DFT results

In1 Sb3 Te6 (Cm, #8); PBE+D3(BJ) (remark: doubtful: the k-mesh, or the interpolation on it, may be too coarse); a-axis lattice constant 7.430 angstrom; unit-cell parameter b 4.270 angstrom
rock-salt lead sulphide; r2SCAN; a-axis lattice constant 5.979 angstrom; mass per unit volume 7.435 g/cm3; average distance from each atom to its closest neighbor 2.990 angstrom; mean interatomic distance between sulfur and its 6 nearest neighbouring atoms 2.990 angstrom [experimental value: a = 5.91 Å (rock-salt, 298 K), density = 7.5 g/cm³ (cubic)]
C3 Ge2 Si5 (Cm, #8), point defect Ga_Si (site 5 of 5), 6.67% Ga; r2SCAN; a-axis lattice constant 11.66 angstrom; unit-cell parameter b 3.224 angstrom; c-axis lattice parameter 8.477 angstrom; lattice volume change on a per-atom basis -0.545 %
orthorhombic calcium dichloride (Pnnm, #58), point defect S_Cl, 12.5% S; PBEsol; a-axis lattice constant 6.049 angstrom; unit-cell parameter b 6.466 angstrom; c-axis lattice parameter 4.133 angstrom; average distance from the dopant site to its 3 nearest neighbors 2.783 angstrom; lattice volume change on a per-atom basis -1.627 %
Co1 Fe1 Ni1 Pt1 (Pmmm, #47); PBEsol; a-axis lattice constant 3.585 angstrom; unit-cell parameter b 3.607 angstrom; c-axis lattice parameter 3.685 angstrom
zirconium(IV) selenide (ZrSe2) (P21/c, #14), point defect N_Se (4-fold site), 1 in 16; r2SCAN; a-axis lattice constant 6.498 angstrom; unit-cell parameter b 6.623 angstrom; c-axis lattice parameter 6.611 angstrom; average distance from the dopant site to its 4 nearest neighbors 2.291 angstrom; lattice volume change on a per-atom basis -1.849 %
Hf1 Ni3 Sn3 Zr2 (Imm2, #44); PBE; a-axis lattice constant 4.341 angstrom; unit-cell parameter b 13.02 angstrom; c-axis lattice parameter 6.138 angstrom; mass per unit volume 8.550 g/cm3; average distance from each atom to its closest neighbor 2.650 angstrom; mean interatomic distance between zirconium and its 4 nearest neighbouring atoms 2.663 angstrom
ordered Ga0.2Al0.8N (R3m, #160), point defect O_N (site 1 of 5), 20% O; PBEsol; a-axis lattice constant 3.094 angstrom; c-axis lattice parameter 42.03 angstrom; average distance from the dopant site to its 4 nearest neighbors 2.100 angstrom; lattice volume change on a per-atom basis 8.936 %